Computed values

[HSE06-D3(BJ)//r2SCAN+rVV10] methylated amorphous SiO₂ with 2.8 × 10¹⁴ Si-CH₃/cm² and 1.4 × 10¹⁴ OH/cm² (SiOCH model), reaction C4H7O2* + H* → nPrCOOH at a full inhibitor layer of butanoic acid (bound by nPrCOOH + OH* → C4H7O2* + H2O; 0.7 per nm²), lateral cell area: 1.45 nm² (remark: r2SCAN+rVV10 missed its lab check on layers' densities and losses; one patch of a glass that a learned potential made; the products lie above the transition state; the saddle may be that of another motion; the slab may have a lower form): activation barrier = 0.62 eV